When the (013) surface of inverse spinel Fe2NiO4 (Imma) is calculated with r²SCAN+U, the surface formation energy is 1.61 J m⁻².

We ran r²SCAN on the (201) surface of LuPd2Si (Pnma) and found that its surface formation energy is 1.55 J m⁻².

We ran r²SCAN on the (111) surface of AsCdPSn (Cc) and found that its surface formation energy is 0.72 J m⁻².

We ran r²SCAN on the (010) surface of RbLiMoO4 (Cc) and found that its surface formation energy is 0.39 J m⁻².